Simulation summary

At the HSE06 hybrid DFT level, MgCd3Hf4N8 in C2 shows a mean distance from the Cd site to its 4 nearest neighbours of 2.278 Å.

According to HSE06 hybrid DFT, Hg2Cd2MgSe5 in I-4m2 (+1.6% (001) biaxial strain, out-of-plane dimension fixed) has a computed band gap of 0.91 eV.